Simulation summary

With PBEsol, we obtain for In3Ga2P4As (I-4m2) (pressurized to 6 GPa) a harmonic mean of the directional hole effective masses of 0.164 m₀.
With r2SCAN, we obtain for CaGe2Te3 (Immm) a harmonic mean of the directional hole effective masses of 0.108 m₀.
With rVV10, we obtain for C3H7NO2Se (P212121) (on the lattice of C3H7NO2S) (remark: doubtful) a harmonic mean of the directional hole effective masses of 6.329 m₀.
Calculations on Al2ZnSnN4 (Pm) with LDA yield a harmonic mean of the directional hole effective masses of 0.564 m₀.
Calculations on CuC2N3 (Cmcm) (-2% uniaxial strain along [001]) with HSE06+D3 (remark: doubtful) yield a harmonic mean of the directional hole effective masses of 1.016 m₀.
Calculations on zinc-blende CdS (F-43m) (+2.25% shear strain between [110] and [001]) with LDA yield a harmonic mean of the directional hole effective masses of 0.261 m₀, a ΔE vs. the undeformed cell of 1.031 meV per atom and a stress in shear of 0.604 GPa. As measured, unstrained CdS (wurtzite, zincblende) has a hole mass of 0.8 m_e (300 K).
With r2SCAN, we obtain for GaAl3As2P2 (Pm) (remark: doubtful) a harmonic mean of the directional hole effective masses of 0.304 m₀.
Calculations on BaSrZr2O6 (Amm2) (under biaxial strain of -1% in the (100) plane) with mBJ (remark: doubtful: the result may have an error that comes from the set-up or the analysis) yield a harmonic mean of the directional hole effective masses of 1.647 m₀.
Calculations on Y3BiO6 (R-3) with vdW-DF2 (remark: doubtful) yield a harmonic mean of the directional hole effective masses of 1.844 m₀.
Calculations on GeH2I2 (C2/m) with MS0 (remark: doubtful) yield a harmonic mean of the directional hole effective masses of 1.261 m₀.
With r²SCAN+rVV10, we obtain for CaPbTl2Se2Cl2 (R3m) a harmonic mean of the directional hole effective masses of 0.456 m₀.
With rVV10, we obtain for C14H4S12 (P-1) (remark: doubtful) a harmonic mean of the directional hole effective masses of 1.653 m₀.
With r2SCAN, we obtain for K5LiSbAs (R3m) (remark: doubtful) a harmonic mean of the directional hole effective masses of 1.397 m₀.
With TASK, we obtain for TlSeS (P2_1/c) a harmonic mean of the directional hole effective masses of 0.472 m₀.
Calculations on Zn3Se2Te (I-4m2) with WC yield a harmonic mean of the directional hole effective masses of 0.179 m₀ and a median ħω of optical transitions of 4.712 eV.
With PBEsol, we obtain for BaSrCa4P2Bi2 (I4mm) a harmonic mean of the directional hole effective masses of 0.373 m₀, a G_Hill of 14.42 GPa, a Hill-averaged Young's modulus of 37.03 GPa, a C11 of 64.24 GPa and a C12 of 22.51 GPa.
Calculations on Mg4SSe3 (Amm2) with r2SCAN yield a harmonic mean of the directional hole effective masses of 0.608 m₀.
Calculations on CsRb3Pd2H8 (P-4) (pressurized to 2 GPa) with PBEsol (remark: doubtful) yield a harmonic mean of the directional hole effective masses of 7.708 m₀.
With PBEsol, we obtain for Cs2PbF2Br4 (C2/m) (remark: doubtful) a harmonic mean of the directional hole effective masses of 1.105 m₀.
With PBEsol, we obtain for Sr2TeSeV4O16 (C2/m) (at 6 GPa) a harmonic mean of the directional hole effective masses of 1.790 m₀.
With rVV10, we obtain for bcc Ar (remark: doubtful) a harmonic mean of the directional hole effective masses of 2.324 m₀.
Calculations on Ba2YBiO2Te3 (Cm) (with the lattice vectors of Ba2ScBiO2Te3) with PBEsol (remark: doubtful) yield a harmonic mean of the directional hole effective masses of 0.590 m₀.
Calculations on C4Si (R3m) (-2.4% strain applied along the [0001] axis) with PBEsol yield a harmonic mean of the directional hole effective masses of 0.556 m₀, a ΔE vs. the undeformed cell of 11.79 meV per atom and a σ (uniaxial, tension positive) of -21.04 GPa.
Calculations on BaSn7P10 (P1) with r2SCAN (remark: doubtful) yield a harmonic mean of the directional hole effective masses of 0.743 m₀.
Calculations on Lu6TeO12 (R-3) with SOGGA11 yield a harmonic mean of the directional hole effective masses of 2.459 m₀.
Calculations on Si4H8N2S2 (C2/c) (-3% equibiaxial strain in (100), other strain components zero) with r²SCAN+rVV10 (remark: doubtful) yield a harmonic mean of the directional hole effective masses of 3.997 m₀.
Calculations on C18H8B2N4O4 (P-1) with LDA (remark: doubtful) yield a harmonic mean of the directional hole effective masses of 1.088 m₀.
With TASK, we obtain for CH4N2Te (Pnma) (remark: doubtful) a harmonic mean of the directional hole effective masses of 1.653 m₀.
Calculations on Al3In2P2Sb3 (Cm) (on the lattice of Al3In2As2Sb3) with PBEsol yield a harmonic mean of the directional hole effective masses of 0.118 m₀.
Calculations on AgAuCdSiS4 (I-4) with r2SCAN yield a harmonic mean of the directional hole effective masses of 0.854 m₀.
With TM, we obtain for Sr4Zr3O10 (I4/mmm) (+2% uniaxial strain along [100]) a harmonic mean of the directional hole effective masses of 1.440 m₀.
Calculations on Kr (P6_3/mmc) with r2SCAN (remark: doubtful) yield a harmonic mean of the directional hole effective masses of 3.153 m₀.